crystal	symmetry	theory	linear dichroism of the Cl K edge [Mb]	depth of the Cl K edge's first peak under the conduction band by the Bethe-Salpeter equation [eV]
SbClF6	C2/m, monoclinic	BSE on r2SCAN	2.22	6.5